{"compound": "HgNaCsTe2", "space_group": "I-4m2", "method": "WC", "lowest zone-centre optic mode frequency (negative when imaginary) [cm⁻¹]": 44.31}